Simulation summary

1. amorphous SiO2 surface bearing 4.1 OH groups per nm², H2O adsorbed on a full inhibitor layer of octylphosphonic acid (bound by OctPO3H2 + OH* → PC8H18O3* + H2O; 4.1 per nm²), lateral cell area 1.45 nm², under 10 Pa of gas: transition-state theory on HSE06-D3(BJ)//r²SCAN+rVV10 (remark: r2SCAN+rVV10 missed its lab check on layers' densities and losses; one patch of a glass that a learned potential made; the reference surface relaxed to a lower form; the slab has a lower form) log10 of the equilibrium fractional coverage of the molecular (non-dissociated) precursor state at 250 °C, ignoring its reactions -5.5